First-principles data

hybrid DFT (HSE06) predicts that CsVTe3 (C2221) has a formation energy of -0.64 eV per atom.
optB88-vdW predicts that RuZnGaAl (F-43m) has a density of states within about 0.2 eV of the Fermi level of 0.630 states/eV per atom and a mean Fermi velocity of 4.797 10⁵ m/s.
DFT (PBEsol) predicts that ordered Mg0.75Zn0.25S (P4/mmm, No. 123) has a volume of 17.0 Å³ per atom.
DFT (r2SCAN) gives ditantalum silicide (Ta2Si) (I4/mcm, No. 140) (under biaxial strain of +2.4% in the (110) plane) a strain normal to the (110) plane of -1.644 %.
DFT (r2SCAN) gives V5Ni (P2/m, No. 10) a lattice constant a of 2.998 Å, a lattice constant b of 4.184 Å, a lattice constant c of 6.259 Å, a density of 6.827 g/cm³, a mean distance to the nearest neighbour of 2.505 Å and a mean distance from Ni to its 8 nearest neighbours of 2.540 Å.
AM05 predicts that RhZn2Ga (P4/mmm, No. 123) has a volume of 13.5 Å³ per atom.
MEAM (force field) predicts that Ti3Pt4 (I4/mmm, No. 139) (uniaxial [100] strain of +1.6%) has a lowest optical phonon at the zone centre (negative if imaginary) of 82.81 cm⁻¹.
DFT (r2SCAN) gives GaIn2AlN4 (Cmmm, No. 65) a volume of 11.2 Å³ per atom.
DFT (r2SCAN) gives NiBi2 (C2/m, No. 12) (uniaxial [001] strain of +1.6%) a longest distance from Bi to its first shell of neighbours of 2.985 Å and a mean transverse strain of -0.410 %.
DFT-LDA predicts that Ca2AuPd (P4/mmm) has a density of states within about 0.2 eV of the Fermi level of 0.449 states/eV per atom and a mean Fermi velocity of 6.741 10⁵ m/s.
hybrid DFT (HSE06) predicts that γ-TiCu (P4/nmm) (-2.4% biaxial strain in the (100) plane) has a lowest optical phonon at the zone centre (negative if imaginary) of 183.5 cm⁻¹.
WC gives NbPt2 (Immm, No. 71) (uniaxial [010] strain of +2%) a density of states within about 0.2 eV of the Fermi level of 0.541 states/eV per atom and a mean Fermi velocity of 6.264 10⁵ m/s.
DFT (PBEsol) predicts that ordered MgSe0.5Te0.5 (P4/mmm, No. 123) has a transverse speed of sound in a polycrystal of 2.852 km/s and an elastic Debye temperature of 330.1 K.
PET-OMat-S (machine-learned potential) predicts that TaNb2 (Cmmm, No. 65) has a volume of 18.3 Å³ per atom.
hybrid DFT (HSE06) predicts that W2SO5 (P4mm, No. 99) has a calculated smallest direct gap of 1.830 eV.
DFT (PBEsol) predicts that HfNbPd (P4/nmm, No. 129) (fixed HfNbAg cell) has a density of states within about 0.2 eV of the Fermi level of 0.802 states/eV per atom, a Drude plasma energy (along c) of 3.973 eV, a resistivity times mean free path, ρλ (mean over directions) of 12.56 10⁻¹⁶ Ω m², a resistivity times mean free path, ρλ (in the basal plane) of 11.95 10⁻¹⁶ Ω m² and a resistivity times mean free path, ρλ (along c) of 13.98 10⁻¹⁶ Ω m².
SOGGA11 gives Sb3Ga2N4As (R3m, No. 160) (fixed In3Ga2N4As cell) (remark: doubtful) a density of states within about 0.2 eV of the Fermi level of 0.298 states/eV per atom.
DFT (PBEsol) gives Ce6Ga2ON (Fm-3m, No. 225) a volume of 21.4 Å³ per atom.
PET-OMat-S (machine-learned potential) predicts that In3Al2N3Sb2 (R3m) has an elastic constant C11 of 104.5 GPa, an elastic constant C12 of 58.37 GPa, an elastic constant C13 of 25.64 GPa, an elastic constant C33 of 65.94 GPa and an elastic constant C44 of -0.33 GPa.
DFT (PBEsol) predicts that CrB-type VB (Cmcm) (+2.4% biaxial strain in the (100) plane) has a density of states within about 0.2 eV of the Fermi level of 0.328 states/eV per atom, a mean Fermi velocity of 3.946 10⁵ m/s, an energy relative to the unstrained cell of 19.96 meV/atom and a mean in-plane stress, positive in tension of 14.42 GPa.
SCAN+rVV10 gives epsilon-FeSi-type nickel monosilicide (-3% (001) biaxial strain, out-of-plane dimension fixed) a density of states within about 0.2 eV of the Fermi level of 0.282 states/eV per atom, an energy relative to the unstrained cell of 29.84 meV/atom and a mean in-plane stress, positive in tension of -16.87 GPa.
PET-OMat-S (machine-learned potential) predicts that La2YRu3Si6 (C2/m, No. 12) has a shear modulus (Hill average) of 30.09 GPa, a Young's modulus (Hill average) of 82.94 GPa, a highest zone-centre vibration of the computed cell of 356.3 cm⁻¹, a Poisson's ratio (Hill average) of 0.378, a longitudinal speed of sound in a polycrystal of 4.999 km/s and a transverse speed of sound in a polycrystal of 2.215 km/s.
hybrid DFT (HSE06) gives stannic sulfide (SnS2) (Pbca, No. 61) (fixed ZrS2 cell) a calculated band gap of 0.69 eV. In experiments on unstrained SnS2 (hexagonal, P-3m1), the band gap is 2.3 eV.
DFT (PBEsol) predicts that AuPN2 (I-42d, No. 122) (remark: without LO-TO splitting) has a highest zone-center phonon of 1048 cm⁻¹.